L10 PtZn [#123] was studied in anisotropic Eliashberg theory in PBEsol, where its Tc obtained by solving the anisotropic Eliashberg equations equals 0.0 K.